Calculated properties

[r²SCAN+rVV10] β-ZrF4(-111), reaction Zr(Me2amd)* + 3 F* → Zr vacancy + ZrF3(Me2amd)(g) (Me2amd = N,N'-dimethylacetamidinate) at a top Zr atom (originally bonded to 6 F), 1.80 nm² cell (remark: not checked against measurements): energy to desorb the etch product = 3.23 eV
[RPBE//r²SCAN+rVV10] pristine wurtzite ZnO(10-10), reaction ZnCl2(py)* + 2 H* (on O) → Zn vacancy holding 2 H + ZnCl2(py)(g) (py = pyridine) at a top Zn atom (originally bonded to 3 O), 1.34 nm² surface cell (remark: not checked against measurements; a state may be metastable): energy to desorb the etch product = 1.03 eV
[RPBE//r²SCAN+rVV10] chlorinated m-HfO2(-111) with 9.2 Cl/nm², reaction Hf(tfac)2* + 2 Cl* → Hf vacancy + HfCl2(tfac)2(g) (tfac = trifluoroacetylacetonate) at a top Hf atom (originally bonded to 4 O and 3 Cl), 1.31 nm² surface cell (remark: not checked against measurements; includes the strain of a crowded layer; may include a rearrangement of the surface): energy to desorb the etch product = -1.52 eV
[r²SCAN+rVV10] α-AlF3(01-12) at its fivefold site, reaction Al(HCOO)3* → Al vacancy + Al(HCOO)3(g) at a top Al atom (originally bonded to 5 F), 1.92 nm² cell (remark: not checked against measurements; a state may be metastable): energy to desorb the etch product = 5.12 eV
[rev-vdW-DF2//r²SCAN+rVV10] fluorinated α-Al2O3(0001) with 10.2 F/nm², reaction Al* + 3 F* → Al vacancy + AlF3(g) at a top Al atom (originally bonded to 3 F and 3 O), rebuilt surface, 1.37 nm² simulation cell (remark: not checked against measurements; the starting site has a lower form; the surface has many rebuilt forms, and lower ones may exist): energy to desorb the etch product = 4.03 eV